Cs3BiBr6 (P21/c) by r²SCAN+rVV10 → formation energy per atom -1.59 eV per atom